r²SCAN on r²SCAN+rVV10 geometries run on (101)-oriented α-cristobalite SiO2 with surface concentrations of 2.4 × 10¹⁴ OSi(CH3)3/cm² and 2.4 × 10¹⁴ OH/cm², C atom (in C2H6N; bonded to 3 H and N; C-N 1.47 Å; one of 2 alike) of reacted Sn(NMe2)4 (split into C4H12N2Sn (with no bond to the surface), C2H6N (on Si) and C3H9N (with CH3 from the slab, with no bond to the surface)), surface concentration Γ = 0.61 nm⁻² (remark: one of several forms of this termination; other products may be lower) finished: Bader charge of C (ground state) = 0.31 e, Bader charge of C (with the core hole, counting its charge) = -0.78 e, adsorbate's gain of Bader electrons with the core hole (which overstates the charge transfer) = 0.15, range of the initial-state C 1s shifts over the like atoms (highest less lowest) = 0.24 eV